bare Si0.5Ge0.5(100), with buckled dimers (p(2×2)), surface Si atom (bonded to Si and 2 Ge, and to As of the adsorbate; 0.4 Å below the adsorbate-free surface's top heavy atom) beside reacted AsH3 (split into AsH2 (on Si) and H (on Si)), coverage 0.82 per nm² / r2SCAN+rVV10 (remark: one random arrangement of the alloy; other products may be lower) / Si–Si bond length 2.37 Å / shortest Si–Ge bond length 2.40 Å / maximum Si–Ge bond length 2.53 Å / bond length between surface Si and adsorbate As 2.39 Å